Calculated properties

## KCuO in Cmcm
r2SCAN meta-GGA results
static ε_r: 10

## BaSr3H4N4 in Imm2
DFT (PBEsol) results
remark: doubtful
static ε_r: 15

## Al2Te3 in Cc, at 1.5 GPa
r2SCAN meta-GGA results
static ε_r: 10

## RbNaAuBi in Ama2
r2SCAN+D3(BJ)-ATM results
remark: doubtful
static ε_r: 16

## KInO2 in R-3m
PBEsol+D4 results
static ε_r: 10

## In3YSb2S6 in Cm
DFT (PBEsol) results
remark: doubtful
static ε_r: 47

## YAl3N4 in I-42m
DFT (PBEsol) results
static ε_r: 11

## Mg2Cd2STe3 in Cm, at 1 GPa
DFT (PBEsol) results
remark: doubtful
static ε_r: 9

## Zn3SeTe2 in I-4m2
DFT (PBEsol) results
remark: doubtful
static ε_r: 11

## AgBS2 in P21
DFT (PBEsol) results
static ε_r: 9

## Mg2CdZnSe4 in Amm2
r2SCAN+D3(BJ) results
static ε_r: 8

## MgHfF6 in Fm-3m
DFT (PBEsol) results
static ε_r: 5